1. C3Sb4 [P-1, #2]: r2SCAN+rVV10 density 5.56 g/cc, E_compound − E_competing phases 27 meV/atom, cohesive energy 4.87 eV per atom, total density of states (TDOS) at EF 0.05 per eV per atom
2. CoRh2 [P42/mnm]: r²SCAN density 11.03 g/cc, E_compound − E_competing phases 142 meV/atom, cohesive energy 5.08 eV per atom, total density of states (TDOS) at EF 1.10 per eV per atom
3. Ag2ZnSnS4 [I-42m]: r²SCAN density 4.78 g/cc, E_compound − E_competing phases 20 meV/atom, cohesive energy 3.27 eV per atom; vs observed: Ag2ZnSnS4 (pirquitasite, I-4): density 4.822 g/cm³ (X-ray density, natural mineral)
4. AlCrMnSi3 [Amm2, #38]: r²SCAN density 5.15 g/cc, cohesive energy 4.30 eV per atom
5. Co3Pd12ScTi4 [R3m, #160]: GGA-PBEsol density 10.00 g/cc, E_compound − E_competing phases 62 meV/atom, total density of states (TDOS) at EF 0.63 per eV per atom
6. Sn2Sr [P63/mmc, #194]: r2SCAN+rVV10 density 5.42 g/cc, E_compound − E_competing phases 89 meV/atom, cohesive energy 3.50 eV per atom, total density of states (TDOS) at EF 0.26 per eV per atom
7. MnAl3 [Pm-3m]: r²SCAN density 3.81 g/cc, E_compound − E_competing phases 30 meV/atom, cohesive energy 3.69 eV per atom, total density of states (TDOS) at EF 0.41 per eV per atom; vs observed: MnAl3 (phase not stated): density 3.896 g/cm³ (X-ray)
8. GeTaW2 [P4/mmm, #123]: r²SCAN density 16.09 g/cc, E_compound − E_competing phases 113 meV/atom, cohesive energy 7.00 eV per atom, total density of states (TDOS) at EF 0.33 per eV per atom
9. ThCu5Sb2 [P21/m], no spin: r2SCAN+rVV10 density 9.36 g/cc, cohesive energy 4.37 eV per atom, total density of states (TDOS) at EF 0.315 per eV per atom
10. BiNiO2F [P4mm]: r2SCAN+rVV10 density 8.20 g/cc, E_compound − E_competing phases 80 meV/atom, cohesive energy 4.42 eV per atom
11. Fe2O5V [P-1, #2]: r2SCAN+U density 4.11 g/cc, E_compound − E_competing phases 51 meV/atom
12. Bi3GdO6 [P2/c, #13]: r2SCAN+rVV10 density 8.50 g/cc, E_compound − E_competing phases 35 meV/atom, cohesive energy 4.84 eV per atom
13. beryllium molybdate [I-4, #82]: r²SCAN density 2.45 g/cc, E_compound − E_competing phases 13 meV/atom, cohesive energy 5.82 eV per atom
14. As2MgSe6Zr [P-3m1, #164]: r2SCAN+rVV10 density 5.27 g/cc, E_compound − E_competing phases 25 meV/atom, cohesive energy 3.83 eV per atom
15. Ge5Pt4 [P-4c2, #116]: r²SCAN density 11.98 g/cc, E_compound − E_competing phases 170 meV/atom, cohesive energy 4.95 eV per atom, total density of states (TDOS) at EF 0.43 per eV per atom
16. Ga2MoSi [C2/c, #15]: r²SCAN density 6.09 g/cc, E_compound − E_competing phases 113 meV/atom, cohesive energy 4.17 eV per atom, total density of states (TDOS) at EF 0.20 per eV per atom